Calculated properties

- Ru<sub>2</sub>CoNi<sub>2</sub>Al<sub>3</sub> [R3m, no. 160], neutral Co-on-Ru antisite (8-fold site), 32 atoms per supercell, pure elements as reference: r2SCAN+rVV10 (remark: doubtful: it includes the strain energy of another functional's geometry) formation energy 0.29 eV
- ordered Sn<sub>0.25</sub>Ge<sub>0.6875</sub>Si<sub>0.0625</sub> [P3m1, no. 156], neutral missing Sn atom (site 2 of 4), 48 atoms per supercell, pure elements as reference: r²SCAN formation energy -0.21 eV
- YbRu<sub>2</sub>P<sub>2</sub> [I4/mmm, no. 139], neutral missing Yb atom, 25 atoms per supercell, pure elements as reference: MACE-MPA-0 (machine-learned potential) formation energy 3.33 eV
- ordered Sn<sub>0.5</sub>Si<sub>0.5</sub>O<sub>2</sub> [Cmmm, no. 65], neutral F interstitial, 24 atoms per supercell, pure elements as reference: r²SCAN formation energy 1.17 eV
- In<sub>3</sub>Ga<sub>2</sub>Al<sub>2</sub>As<sub>7</sub> [P1, no. 1], neutral As-on-Ga antisite (site 2 of 2), 28 atoms per supercell, pure elements as reference: PET-MAD-S 1.6 (machine-learned potential) formation energy 2.04 eV
- CaVB4 [P6/mmm], neutral Ca vacancy, 24-atom cell, from the pure elements: PET-OMAD-S (machine-learned potential) formation energy 1.97 eV
- Tl<sub>2</sub>PbZrS<sub>4</sub> [C2/c, no. 15], neutral Li interstitial, 32 atoms per supercell, pure elements as reference: DFT-LDA (remark: doubtful: it includes the strain energy of another functional's geometry) formation energy -0.38 eV
- Y<sub>4</sub>Bi<sub>3</sub> [I-43d, no. 220], neutral Y-on-Bi antisite, yttrium-rich, 28 atoms/cell: r2SCAN+SOC (remark: doubtful: it includes the strain energy of another functional's geometry) formation energy 1.61 eV
- LaY<sub>3</sub>As<sub>4</sub> [Cmmm, no. 65], neutral native La interstitial, 32 atoms per supercell, pure elements as reference: GGA-PBEsol formation energy 3.32 eV
- MgSc<sub>6</sub>Cu<sub>5</sub> [Cmmm, no. 65], neutral missing Sc atom (next to 6 Cu, 2 Mg and 6 Sc), 36 atoms per supercell, pure elements as reference: r2SCAN+D3(BJ) formation energy 0.81 eV
- GaAl<sub>2</sub>P<sub>3</sub> [P3m1, no. 156], neutral missing P atom (next to 4 Al), 24 atoms per supercell, pure elements as reference: r²SCAN formation energy 4.53 eV
- tetragonal AgTi2ZrN [P4/mmm, #123], neutral N_{i}, vs. pure elements, 30 atoms/cell: GGA-PBEsol formation energy -2.85 eV
- PtPdAgAl [P4mm, no. 99], neutral Pd-on-Ag antisite, 32 atoms per supercell, pure elements as reference: r2SCAN+SOC formation energy 0.02 eV
- CaAuBi [R-3m, no. 166], neutral Ca-on-Au antisite, 24 atoms per supercell, pure elements as reference: GGA-PBEsol formation energy 0.42 eV
- MgLa<sub>2</sub>Y [P4mm, no. 99], neutral missing La atom (next to 8 La and 4 Mg), 32 atoms per supercell, pure elements as reference: DFT-LDA (remark: doubtful: it includes the strain energy of another functional's geometry) formation energy 1.83 eV
- V<sub>11</sub>Fe [C2/m, no. 12], neutral missing vanadium atom (site 2 of 5), iron-rich, 24 atoms/cell: optB88-vdW (remark: doubtful: it includes the strain energy of another functional's geometry) formation energy 2.54 eV